With PBE0-D3(BJ)//ωB97X-D3(BJ), we obtain for gaseous AuBr2⁺ (singlet, rearranged, cation of: gold dibromide) (remark: a ground state's spin is unsure; the ion may have a lower form) an E(triplet) − E(singlet) of 0.03 eV.
With DFT-HSE06, we obtain for oxygen vacancy (V_O) close to the interface between amorphous ZrO2 and amorphous Al2O3 (at a depth of 5.6 Å in amorphous ZrO2 from interface 2, 3-fold coordinated by Zr) (remark: one site in one model; shallow levels aren't counted; a nearby site is lower; a lower state of another sort isn't counted; the defect moves or rebonds away from this site; includes a wider rearrangement of the stack; a lower structure may be missing) an energetically favored charge state with the Fermi level at the top of the valence band of amorphous ZrO2 of 2 e and a stable charge state at the CBM of amorphous ZrO2 of 0.00 e.